r²SCAN run on a Si dangling bond (backed by two Si and one O) near the interface of Al2O3 on Si(001), 0.6 Å into the Si from interface 2, the lower (001) face of Si against Al2O3, total charge 0, reaction: Si-H + H′2 → Si-H′ + HH′ (remark: one path at one site in one model; the same calculation in HSE06 missed its lab check) finished: energy of the initial state relative to the neutral passivated site alone and H2 in the gas = 0.19 eV, energy of the transition state relative to the neutral passivated site alone and H2 in the gas = 2.16 eV, energy of the final state relative to the neutral passivated site alone and H2 in the gas = 0.17 eV
HSE06+D3(BJ) run on an O dangling bond (backed by two Hf) near the interface of amorphous HfO2 on monolayer MoS2, 1.4 Å into the amorphous HfO2 from interface 2, total charge 0, reaction: O-H + H′2 → O-H′ + HH′ (remark: one path at one site in one model; not checked against measurements) finished: energy of the initial state relative to the neutral passivated site alone and H2 in the gas = 0.09 eV, energy of the transition state relative to the neutral passivated site alone and H2 in the gas = 1.40 eV, energy of the final state relative to the neutral passivated site alone and H2 in the gas = 0.06 eV
HISS run on Si dangling bond backed by two O and one Si near the SiO2/Si(111) interface, 1.4 Å into the amorphous SiO2 from interface 1, total charge 0, reaction: Si-H + H′2 → Si-H′ + HH′ (remark: one path at one site in one model; the same calculation in HSE06 missed its lab check) finished: energy of the initial state relative to the neutral passivated site alone and H2 in the gas = 0.16 eV, energy of the transition state relative to the neutral passivated site alone and H2 in the gas = 2.38 eV, energy of the final state relative to the neutral passivated site alone and H2 in the gas = 0.16 eV